According to r2SCAN, RhSc2As2 in No. 194 has a theoretical density of 6.25 g cm⁻³.
According to r2SCAN, V5S4 in I4/m has a theoretical density of 4.77 g cm⁻³.
According to r2SCAN+U, CrCuCsF6 in No. 74 (remark: elastically unstable) has a theoretical density of 4.38 g cm⁻³.
At the r2SCAN level, Ga3La7N2 in No. 65 shows a theoretical density of 6.39 g cm⁻³.
At the r2SCAN level, CuAg3F6 in No. 148 (remark: elastically unstable) shows a theoretical density of 5.75 g cm⁻³.
According to r2SCAN, CrEuTeO6 in No. 163 has a theoretical density of 6.16 g cm⁻³.
According to r2SCAN, Ga9Ca3Ge2 in No. 71 has a theoretical density of 5.30 g cm⁻³.
At the r2SCAN level, Zn2Pt2Mn in No. 65 shows a theoretical density of 13.3 g cm⁻³.
According to r2SCAN+rVV10, Bi3AsS6 in No. 36 has a theoretical density of 5.82 g cm⁻³.
According to r2SCAN, GaPd6 in No. 166 (remark: elastically unstable) has a theoretical density of 11.3 g cm⁻³.
At the r2SCAN+rVV10 level, Bi4AuRh3Sr2 in No. 115 shows a theoretical density of 10.2 g cm⁻³.
According to r2SCAN+rVV10, AuCu2F8 in No. 12 has a theoretical density of 5.51 g cm⁻³.
At the r2SCAN level, Pt2CuAg2O6 in No. 12 shows a theoretical density of 8.25 g cm⁻³.
At the r2SCAN level, In5Bi3O12 in No. 230 shows a theoretical density of 7.97 g cm⁻³.
According to r2SCAN, NH4ScAs2O7 in No. 14 has a theoretical density of 3.03 g cm⁻³.
According to r2SCAN, Sr2PtGa10 in I4/mmm has a theoretical density of 6.82 g cm⁻³.
At the r2SCAN level, CaSiAs2 in I-42d shows a theoretical density of 3.75 g cm⁻³.
At the r2SCAN level, InAuPd3Sr in No. 187 shows a theoretical density of 9.74 g cm⁻³.
According to r2SCAN, Pd2PtSi in Fmmm has a theoretical density of 12.5 g cm⁻³.
At the r2SCAN level, lanthanum hafnate (La2Hf2O7) in No. 4 shows a theoretical density of 7.91 g cm⁻³. Measurements on La2Hf2O7 (pyrochlore, Fd-3m) find a density of 7.84 g/cm³.
At the r2SCAN level, Mg5Zn2 in C2/c (remark: elastically unstable) shows a theoretical density of 2.96 g cm⁻³.
According to r2SCAN+U, MoVBaO6 in No. 5 has a theoretical density of 4.81 g cm⁻³.
At the r2SCAN level, In2Ni2Y in No. 129 shows a theoretical density of 7.51 g cm⁻³.
According to r2SCAN, MgAg6 in R-3m (remark: elastically unstable) has a theoretical density of 9.11 g cm⁻³.